Crystal; Symmetry; System; Theory; Remark; Result
CdZn2Se3; Imm2; at 4 GPa; GGA-PBEsol; -; calculated band gap 1.05 eV
fluorite-type barium dibromide; -; -; HSE; -; calculated smallest direct gap 5.941 eV
Sc2InYN4; C2/m, No. 12; -; GGA-PBEsol; -; lowest optical phonon at the zone centre (negative if imaginary) 117.1 cm⁻¹
Cs2PbSb2; Ibam, No. 72; -; HSE; -; highest zone-centre vibration of the computed cell 151.3 cm⁻¹
TaNb2Au6In3; Cmmm, No. 65; -; HISS; -; volume 18.3 Å³/atom
MgCd6O7; Imm2, No. 44; -; HSE; -; calculated band gap 1.30 eV
La4CuIn3; Pmm2, No. 25; -; r²SCAN; -; density of states within about 0.2 eV of the Fermi level 0.840 states/eV per atom
CrCu2Pd; P4/mmm, No. 123; in the unit cell of CrPt2Pd; PBEsol+DMFT; -; calculated band gap 0.00 eV
WNb2C3; Amm2, No. 38; -; GGA-PBEsol; -; phonon-limited resistivity at 300 K 44.2 μΩ cm
La2Pd2Sn; Immm, No. 71; -; BEEF-vdW; -; energy of formation -0.90 eV/atom
V2Sn; I4/mmm, No. 139; biaxially strained by -1% in the (100) plane; GGA-PBEsol; without LO-TO splitting; top optical phonon 275 cm-1
Y2Sc6O; Fm-3m, No. 225; -; GGA-PBEsol; -; calculated band gap 0.00 eV
ZnPbP2; I-42d, No. 122; ε_biax = +3% in the (001) plane, all other strains zero; PET-OMat-S+D3(BJ) (machine-learned potential); -; lowest optical phonon at the zone centre (negative if imaginary) 61.46 cm⁻¹
AlB2N2P; I-4m2, No. 119; -; GGA-PBEsol; -; bulk modulus 217 GPa
BaSrMgMoO6; F-43m, No. 216; -; r²SCAN; doubtful; hole mass (harmonic mean over directions) 1.500 m_e
zinc-blende MgSe; F-43m; -; GGA-PBEsol; -; "longitudinal speed of sound in a polycrystal 4.561 km/s; transverse speed of sound in a polycrystal 2.146 km/s; elastic Debye temperature 242.3 K"
Sr2H3Br; P-3m1; -; SOGGA; doubtful; birefringence (extraordinary less ordinary index) -0.121
Y3Ru2In; P4/mmm, No. 123; -; r²SCAN+SOC; -; volume 22.0 Å³/atom
Pt4Ag3; I4/mmm, No. 139; -; EAM (force field); -; volume 15.6 Å³/atom
hafnium(IV) sulfide (HfS2); Fd-3m, No. 227; -; r²SCAN; -; "longitudinal speed of sound in a polycrystal 4.019 km/s; transverse speed of sound in a polycrystal 2.404 km/s; elastic Debye temperature 278.6 K"
Y2ZrN3; P-3m1, No. 164; under an applied pressure of 4 GPa; DFT-LDA; -; density of states within about 0.2 eV of the Fermi level 0.184 states/eV per atom
CaCoPtO6; P312; on the lattice of CaIrPtO6; GGA-PBEsol; -; "density of states within about 0.2 eV of the Fermi level 0.581 states/eV per atom; spin polarisation near the Fermi level -46.89 %"
CaMgAu2; P4/mmm, No. 123; applied [100]–[001] shear of +1.2%; HISS; -; "density of states within about 0.2 eV of the Fermi level 0.334 states/eV per atom; mean Fermi velocity 9.289 10⁵ m/s; energy relative to the unstrained cell 0.247 meV/atom; shear stress 0.308 GPa"
GeInF5; C2/c; -; r²SCAN; -; mean electron mass 0.76 m_e